Within PBE, tetragonal Gd₂Pd₄InSn (space group P4/mmm, no. 123) is found to have a rigidity modulus of 19.9 GPa and a Young's modulus E of 56 GPa.

Mn2CoH5 (space group I4mm) was studied in r2SCAN+rVV10, where its maximum altermagnetic spin splitting equals 0.42 eV, its mean altermagnetic spin-splitting energy ⟨ΔE⟩ equals 0.125 eV and its altermagnetic (AM) stabilisation energy ΔE = min(E_non-AM) − min(EAM) equals 38.0 meV per magnetic atom.